First-principles data

RPBE on r2SCAN geometries run on molybdenum in Im-3m, slip along [001] on the (100) plane (remark: not checked against measurements) finished: γ_usf with in-plane atomic positions held fixed and relaxation along the plane normal = 2696 mJ/m²
r2SCAN meta-GGA run on cadmium selenide in P6_3mc, shear displacement of 1/3[-12-10] across the (10-10) slip plane, narrowly spaced planes, interplanar spacing 1.25 Å (remark: not checked against measurements) finished: γ_us (normal and lateral relaxation) = 833 mJ/m², fractional slip displacement at the energy maximum, with lateral as well as normal relaxation = 0.5
LDA on r2SCAN geometries run on gold in Fm-3m, shear displacement of 1/6[11-2] across the (111) slip plane, biaxially stretched by 2% in the plane (remark: not checked against measurements) finished: γ_usf with in-plane atomic positions held fixed and relaxation along the plane normal = 158 mJ/m², generalised stacking fault energy at complete slip, with relaxation restricted to the normal direction = 78.6 mJ/m²
LDA on r2SCAN geometries run on InSb in F-43m, slip by 1/2[1-10] on (110) (remark: not checked against measurements) finished: γ_usf with in-plane atomic positions held fixed and relaxation along the plane normal = 735 mJ/m²